Simulation summary

## defect chalcopyrite CdIn2Se4 in I-4, tetragonal
perturbation theory (r2SCAN) results
electronic dielectric constant supplied to AMSET: 6.7

## BeSnP2 in I-42d
phonons at Γ and the response to a field (r2SCAN) results
static dielectric constant used in AMSET: 11.7
effective polar phonon frequency in energy units: 40 meV